We ran RPBE//rev-vdW-DF2 on the reaction Al(CH3)3* → Al(CH3)2* + CH3* on Rh(211) precovered with 1.7 acac per nm² (1.78 nm² cell, acac: acetylacetonate) (remark: any barrier to entering the layer is left out; only an estimate, as no saddle converged) and found that its TS energy vs. gas-phase reactant is -0.65 eV.

When the reaction of NH2OH, via its O atom, with the MoO3 cluster model MoO2(OH)-OMoO2OH that breaks the Mo–O bond in aqueous solution (3 addl. explicit H2O, 1 M etchant, alt. path (not lowest found), ligand association at the metal first) is calculated with PBE0-D3(BJ)/SMD//B3LYP-D4 (remark: this method missed its lab check; the metal has fewer neighbors than in many solids, so may react far more easily than its film; the metal may hold too few waters; ωB97M-V's barriers on metals are below measured ones; forms with a further bridge, which can be much lower, were left out), the ΔG‡(25 °C, largest rise from reactants or any earlier minimum) is 43.0 kJ/mol.

We ran HSE06 ΔSCF on an O atom (bonded to 2 Si at 1.62 Å with an angle of 132°; 3.2 Å from the defect's centre; 4.8 Å into the amorphous SiO2 from the other interface) at interstitial H (charge -1; 3.8 Å into the amorphous SiO2 from the interface) in a stack of structural model 2 of SiO2 on (001)-oriented Si (remark: atoms' shifts narrowly missed their lab check; one small model of the interface) and found that its core-level shift (CLS) of O 1s from its mean binding energy inside the pristine (defect-free) amorphous SiO2 is -0.55 eV.

When the reaction cyclo[C(CH2O)CHCHCHCH]* + O* → cyclo[C(CHO)CHCHCHCH]* + OH* on Ir(100) is calculated with harmonic transition-state theory on RPBE//rev-vdW-DF2, the log10 of the forward rate constant in s⁻¹ at 200 °C, per site at unit coverages is 1.6, the log10 of the forward rate constant in s⁻¹ at 300 °C, per site at unit coverages is 3.7, the log10 of the forward rate constant in s⁻¹ at 400 °C, per site at unit coverages is 5.1 and the log10 of the backward rate constant in site⁻¹ s⁻¹ at 300 °C and unit coverages is 1.7.

We ran r²SCAN on a Se dopant on an As site next to a N dopant on an As site in GaAs (charge +1, Cs symmetry, atom: the defect's N, with 4 Ga as neighbours) and found that its on-site force constant along the stiffest axis (all other atoms fixed) is 11.1 eV/Å², its on-site IFC (intermediate axis, other atoms fixed) is 9.74 eV/Å² and its smallest eigenvalue of the on-site force-constant matrix with all other atoms held fixed is 9.11 eV/Å².

When the reaction Ru(acac)2(CO)2(g) + 1/2 Si2H6(g) → Ru(s) + SiH3OC(CH3)(CHC(CH3)(O))(g) + 7/2 CHCOH(g) + 1/4 O2(g) (acac: acetylacetonate) is calculated with optB88-vdW//rev-vdW-DF2 (remark: this method missed its lab check, putting depositions too far uphill), the electronic energy change of the reaction, ΔE is 11.35 eV, the Gibbs free energy of reaction at 200 °C and 1 bar partial pressure of each gas is 8.23 eV, the Gibbs free energy of reaction at 300 °C and 1 bar partial pressure of each gas is 7.65 eV and the Gibbs free energy of reaction at 400 °C and 1 bar partial pressure of each gas is 7.07 eV.

When the sublimation Fe2(ptac)4(OEt)2(s) → Fe2(ptac)4(OEt)2(g) (molecular solid, space group: P-1, formula units per primitive cell: 1) is calculated with rev-vdW-DF2 (remark: this method missed its lab check on differences between like compounds; this functional's sublimation energies depend on the pseudopotentials), the static sublimation energy without vibrational contributions is 176.2 kJ/mol, the enthalpy of sublimation at 298 K, estimated as the static sublimation energy minus 2RT is 171.3 kJ/mol, the rigid-molecule static sublimation energy (in-crystal molecular geometry) is 189.6 kJ/mol and the ΔE_relax (isolated molecule, crystal geometry → optimized geometry) is -13.4 kJ/mol.

We ran LAK on r²SCAN geometries on a Ga atom (with a share of the trapped electrons; neighbours O at 1.95, 1.96, 2.00 and 2.05 Å; nearest metal Ga at 2.46 Å; 1.81 Å from the defect) at an O vacancy (charge 0; the missing O was bonded to 3 Ga and 1 Zn; nearest metals Ga at 1.6 Å, Ga at 1.8 Å, Ga at 2.1 Å, Zn at 2.7 Å and Ga at 3.5 Å) in amorphous GaZnO_x (Ga/Zn = 5/1) (remark: such values missed their lab check; a learned potential made the glass) and found that its ⁷¹Ga quadrupole coupling constant (C_Q) is 16.6 MHz and its electric-field-gradient (EFG) asymmetry η is 0.48.

We ran HISS on a Ta dopant on an Al site in AlN (net spin moment: 2 μB for charge 0, 3 μB for charge -1) (remark: this method missed its lab check) and found that its charge-state transition level (0/−) referenced to the VBM is 5.75 eV and its charge-state transition level (0/−) under the CBM is 0.87 eV.

When interstitial Rh in beta-Si3N4 in P63/m (charge +1, spin 1, about S6 symmetry, nucleus: Si with 4 N at 1.71 to 1.76 Å, 2.81 Å from the atom with the most spin, mean of 6 alike) is calculated with PBEsol on HSE06 geometries (remark: the isotropic part lacks core polarization), the isotropic hyperfine interaction with the ²⁹Si nucleus is 0.84 MHz and the ²⁹Si anisotropic hyperfine parameter b (with A∥ = a + 2b) is -0.52 MHz.

We ran PBEsol ΔSCF on HSE06 geometries on an O atom (bonded to 3 Al at 1.73 to 1.86 Å; 2.4 Å from the defect's centre; 3.4 Å into the amorphous Al2O3 from the interface at the N face (000-1) of GaN) at interstitial H (charge -1; 5.2 Å into the amorphous Al2O3 from the interface at the Ga face (0001) of GaN) in a stack of GaN(0001) with an overlayer of Al2O3 (remark: atoms' shifts narrowly missed their lab check; one small model of the interface; the glass has partly ordered; atoms move off their sites) and found that its ΔBE (O 1s, same atom, with defect minus without) is -0.90 eV, its initial-state term of ΔEB(O 1s) relative to the same atom in the defect-free model is -1.20 eV and its ΔEB^final(O 1s), screening term only, vs. the same atom without the defect is 0.30 eV.

When a Zn atom (bonded to 3 O; to 4 O without the defect; 2.55 Å from the defect) at an O vacancy (charge +2; the missing O was bonded to 4 Zn; nearest metals Zn at 2.1 Å, Zn at 2.6 Å, Zn at 2.7 Å, Zn at 2.8 Å and Zn at 3.4 Å) in amorphous GaZnO_x (Ga/Zn = 1/5) is calculated with r²SCAN (remark: not checked against measurements; a learned potential made the glass; without the cell's charged background, about 0.2 eV higher per unit of positive charge; with the core hole its sign may differ), the initial-state Zn 1s core-level shift (CLS) from the mean Zn binding energy in the defect-free film is 0.72 eV and the ΔEB(Zn 1s, initial state) with respect to the same site in the defect-free cell is 0.79 eV.

We ran r²SCAN with a full core hole on an O atom (neighbours Ga at 1.81 Å (which has 4 O), Ga at 1.83 Å (4 O), Zn at 2.05 Å (5 O)) in amorphous GaZnO_x (Ga/Zn = 2/1) (defect-free, melt-quenched sample 2, broadened by 1 eV, energy scale aligned to the experimental peak of ZnO) (remark: such values missed their lab check; a learned potential made the glass) and found that its leading-edge position of the O K-edge XAS at σ_abs = 0.25 Mb is 532.54 eV, its centre of gravity of the oxygen K-edge X-ray absorption spectrum over 528–548 eV is 538.73 eV, its oxygen K-edge absorption peak energy (1st of 3 peaks) is 534.7 eV, its energy of the 2nd of 3 peaks in the O K-edge XANES is 536.3 eV and its E_peak (O K-edge absorption, peak 3 of 3) is 540.4 eV.

We ran HSE on interstitial hydrogen near the interfaces of a HfO2/SiO2 bilayer dielectric on Si(110) (d = 0.6 Å into Si from interface 1, upper SiO2/Si(110) face, 1-fold Si coordination for q = +1, 1-fold for q = -1) (remark: one site in one model; one charge is only metastable; this method missed its lab check) and found that its defect level (+1/0) above EV of silicon is 1.29 eV, its trap level depth Ec − Et for the +1/0 transition, relative to Ec of silicon is -0.17 eV, its thermodynamic transition level ε(+1/0) relative to the valence band maximum of amorphous SiO2 is 4.83 eV, its thermodynamic transition level (+1/0), energy below the conduction band minimum of amorphous SiO2 is 2.64 eV, its thermodynamic transition level ε(+1/0) relative to the valence band maximum of amorphous HfO2 is 4.15 eV and its thermodynamic transition level (+1/0), energy below the conduction band minimum of amorphous HfO2 is 1.41 eV.

When a Sn dopant on a Mg site in cubic ordered Mg0.75Cd0.25Te in P-43m, No. 215 (ordered alloy, chemical potentials referenced to the elemental phases) is calculated with HSE (remark: not checked against measurements), the E_form (EF at midgap) is 2.55 eV, the preferred defect charge q with the electron chemical potential at mid-gap is 0.00 e, the defect formation energy ΔHD,q (q = +2, EF = EV) is 0.34 eV, the defect formation energy ΔHD,q (q = +1, EF = EV) is 1.27 eV and the defect formation energy ΔHD,q (q = 0, EF = EV) is 2.55 eV.

When Sr/W-codoped Hf0.5Zr0.5O2 in the antipolar Pbca phase, 3.12 cation% Sr and 3.12 cation% W (zero pressure, one Hf15Zr15SrWO64 SQS) is calculated with r²SCAN+rVV10 (remark: not checked against measurements), the relative energy (polar Pca2_1 phase = 0) is -18.3 meV per formula unit.